c-BN, (C_{B} + V_{B}) complex, charge +1, spin 3/2, about Cs symmetry, nucleus: B with 4 N at 1.53 to 1.58 Å, 1.53 Å from the atom with the most spin by r2SCAN on HSE06 geometries => quadrupole coupling eQVzz/h of ¹¹B 0.31 MHz, net spin on the atom (in its Voronoi cell) -0.007 electrons